{"formula": "O interstitial defect in the vicinity of the monoclinic HfO2(001)/a-SiO2 interface", "case": "5.1 Å into the monoclinic HfO2 from interface 2, bonded to 3 Hf + 1 O at charge +2, bonded to 3 Hf at charge -2", "xc": "HSE06 hybrid DFT", "remark": "one site in one model; shallow levels aren't counted; the defect moves or rebonds away from this site", "preferred charge state with EF at the top of the valence band of monoclinic HfO2 [e]": 2, "thermodynamically stable charge q with EF at EC of monoclinic HfO2 [e]": -2}